formula & method & remark & result \\
\hline
TiRu(100) [Pm$\bar{3}$m] on a SnTe(100) [Fm$\bar{3}$m] substrate, lattice match 3 & r2SCAN+rVV10 & this method failed a lab check: work of separation & work of separation 2.88 J/m^2 \\
P63/mmc TaS2(0001) on Fd-3m PrMg2(111) & r2SCAN+rVV10 & - & work of separation 2.38 J/m^2; minimum distance across the interface d$_{min}$ 2.46 Å; ΔΦ (film relative to the substrate) 2.94 eV \\
PtSe$_2$(0001) [P$\bar{3}$m1] on a BiOF(001) [P4/nmm] substrate & r2SCAN+rVV10 & this method failed a lab check: work of separation & work of separation 0.334 J/m^2 \\
SnO(001) [P4/nmm] on a Ca$_2$ZnN$_2$(001) [I4/mmm] substrate & r2SCAN+rVV10 & - & work of separation 0.378 J/m^2; minimum distance across the interface d$_{min}$ 3.54 Å; interface dipole potential step ΔV 1.57 eV \\
Cu(111) on TiO2(101) (anatase structure) & r2SCAN+rVV10 & this method failed a lab check: a work of adhesion's change between two substrates & work of separation 0.730 J/m^2; min(W$_{sep}$, 2γ_metal) 0.727 J/m^2; Young contact angle θ$_Y$ 127 degrees \\
LiRhO$_2$(10$\bar{1}$4) [R$\bar{3}$m] on a Ge(110) [Fd$\bar{3}$m] substrate & r2SCAN+rVV10 & - & work of separation 1.75 J/m^2; minimum distance across the interface d$_{min}$ 1.89 Å; interface dipole potential step ΔV -0.543 eV \\
ThS$_2$(011) [Pnma] on an AlAs(110) [F$\bar{4}$3m] substrate & r2SCAN+rVV10 & - & work of separation 1.06 J/m^2; minimum distance across the interface d$_{min}$ 2.32 Å; interface dipole potential step ΔV -0.544 eV \\
Pnma Ni2Si(001) on Pa-3 PdAs2(100), fit 2 & r2SCAN+rVV10 & - & work of separation 2.35 J/m^2; minimum distance across the interface d$_{min}$ 2.24 Å; ΔΦ (film relative to the substrate) -0.603 eV \\
As$_2$O$_5$(110) [P2$_1$2$_1$2$_1$] on a Cs$_2$O(10$\bar{1}$4) [R$\bar{3}$m] substrate & r2SCAN+rVV10 & - & work of separation 1.81 J/m^2; minimum distance across the interface d$_{min}$ 1.63 Å; interface dipole potential step ΔV 3.65 eV \\
ZnS(110) [F$\bar{4}$3m] on a Bi$_2$OS$_2$(001) [P4/nmm] substrate & r2SCAN+rVV10 & - & work of separation 0.300 J/m^2; minimum distance across the interface d$_{min}$ 2.53 Å; interface dipole potential step ΔV 0.436 eV \\
Al(110) [Fm$\bar{3}$m] on an AgAlO$_2$(10$\bar{1}$0) [P6$_3$/mmc] substrate & r2SCAN+rVV10 & this method failed a lab check: work of separation & work of separation 2.20 J/m^2 \\
ScGe$_2$(010) [Cmcm] on a ZrGe$_2$(010) [Cmcm] substrate, lattice match 2 & r2SCAN+rVV10 & - & work of separation 3.80 J/m^2; minimum distance across the interface d$_{min}$ 2.91 Å; ΔΦ (film relative to the substrate) 1.46 eV \\
TiGe$_2$(010) [Fddd] on a CaMg$_2$As$_2$(0001) [P$\bar{3}$m1] substrate & r2SCAN+rVV10 & this method failed a lab check: work of separation & work of separation 0.852 J/m^2 \\
Al(110) [Fm$\bar{3}$m] on a BaMgF$_4$(010) [Cmc2$_1$] substrate, lattice match 2 & r2SCAN+rVV10 & this method failed a lab check: work of separation & work of separation 0.531 J/m^2 \\
Pd(100) [Fm$\bar{3}$m] on an Y$_3$Al$_5$O$_{12}$(100) [Ia$\bar{3}$d] substrate & r2SCAN+rVV10 & this method failed a lab check: work of separation & work of separation 1.35 J/m^2 \\
HgIn(11$\bar{2}$0) [R$\bar{3}$m] on a PtGe$_2$(101) [Pnnm] substrate & r2SCAN+rVV10 & - & work of separation 1.49 J/m^2; minimum distance across the interface d$_{min}$ 2.68 Å; ΔΦ (film relative to the substrate) -0.696 eV \\
LuPd(110) [Pm$\bar{3}$m] on a TaO$_2$(100) [P4$_2$/mnm] substrate & r2SCAN+rVV10 & - & work of separation 2.10 J/m^2; minimum distance across the interface d$_{min}$ 2.07 Å; ΔΦ (film relative to the substrate) -0.945 eV \\
AlP(111)A [F$\bar{4}$3m] on a CdCl$_2$(0001) [R$\bar{3}$m] substrate & r2SCAN+rVV10 & - & work of separation 0.451 J/m^2; minimum distance across the interface d$_{min}$ 2.15 Å; interface dipole potential step ΔV -0.483 eV \\
CuGaTe$_2$(110) [I$\bar{4}$2d] on a BaSnO$_3$(100) [Pm$\bar{3}$m] substrate, lattice match 2 & r2SCAN+rVV10 & - & work of separation 0.901 J/m^2; minimum distance across the interface d$_{min}$ 1.91 Å; interface dipole potential step ΔV 0.638 eV \\
P63/mmc Ti(0001) on Fm-3m Ir(111), fit 2 & r2SCAN+rVV10 & - & work of separation 6.36 J/m^2; minimum distance across the interface d$_{min}$ 2.36 Å; ΔΦ (film relative to the substrate) -1.18 eV \\
La$_2$BiO$_2$(101) [I4/mmm] on a TiSi$_2$(111) [Fddd] substrate & r2SCAN+rVV10 & - & work of separation 1.39 J/m^2; minimum distance across the interface d$_{min}$ 1.69 Å; ΔΦ (film relative to the substrate) -2.28 eV \\
Mg(0001) [P6$_3$/mmc] on a RuB$_2$(110) [Pmmn] substrate, lattice match 3 & r2SCAN+rVV10 & - & work of separation 2.63 J/m^2; minimum distance across the interface d$_{min}$ 2.37 Å; ΔΦ (film relative to the substrate) -1.49 eV \\
Na(100) [Im$\bar{3}$m] on a ZrGe$_2$(010) [Cmcm] substrate & r2SCAN+rVV10 & - & work of separation 1.42 J/m^2; minimum distance across the interface d$_{min}$ 2.90 Å; ΔΦ (film relative to the substrate) -2.66 eV \\
F-43m AlAs(110) on P42/mnm ZnF2(100) & r2SCAN+rVV10 & - & work of separation 1.48 J/m^2; minimum distance across the interface d$_{min}$ 1.76 Å; interface dipole potential step ΔV 0.0870 eV \\